First-principles data

a-InGaZnO4 (cooling rate 270 K/ps), Ga atom (bonded to 5 O; to 4 O without the defect; 3.26 Å from the defect) at an O vacancy holding one H (charge +1; as H on metal; the missing O was bonded to 2 In, 1 Ga and 1 Zn; nearest metals In at 2.0 Å, Zn at 2.2 Å, In at 2.8 Å, Ga at 3.3 Å and Ga at 3.5 Å)
functional: r2SCAN
remark: such values missed their lab check; a learned potential made the glass; includes a lasting rearrangement of the glass
⁷¹Ga QCC (C_Q): -5.3 MHz
ηQ: 0.27